Simulation summary

We ran RPBE on V_O near the a-SiO2/a-InGaZnO4 interface, model 2 (5.4 Å into the amorphous SiO2 from interface 1, total charge 0, reaction: Si-Si + a free H atom → Si• + H-Si, or a bridge of H) (remark: one path at one site in one model; a doubtful saddle; no saddle lies above both ends; not checked against measurements) and found that its energy of the transition state relative to the neutral site alone and a free H atom is 0.38 eV. We ran HISS on a regular Si-O bond near the interface of amorphous La2O3 on amorphous SiO2 (2.7 Å into the amorphous SiO2 from interface 1, total charge 0, reaction: Si-O + a free H atom → Si• + H-O) (remark: one path at one site in one model; an end point may not be fully relaxed; may include a change elsewhere in the stack; more than one step, with one saddle converged; not checked against measurements) and found that its energy of the transition state relative to the neutral site alone and a free H atom is 0.35 eV. We ran r2SCAN+rVV10 on non-defect Si-O bond near the interface of a-SiO2 covered by a-HfO2 (1.3 Å into the amorphous SiO2 from interface 1, total charge 0, reaction: Si-O + a free H atom → Si• + H-O) (remark: one path at one site in one model; the bonds that change differ from those named; the path may cross electronic states; an end point may not be fully relaxed; more than one step, with one saddle converged; not checked against measurements) and found that its energy of the transition state relative to the neutral site alone and a free H atom is 1.83 eV.